formula & case & theory & remark & free-to-bound emission linewidth at 0 K (electron capture in charge state 0) [eV] & luminescence band width at 0 K for capture of a hole by the defect with charge -1 [eV] \\
\hline
alpha-Al$_{2}$O$_{3}$ & Au$_{\mathrm{Al}}$, total magnetic moment 2 μB for q = 0 and 1 μB for q = -1 & HISS & such values missed their lab check & 0.66 & 0.64 \\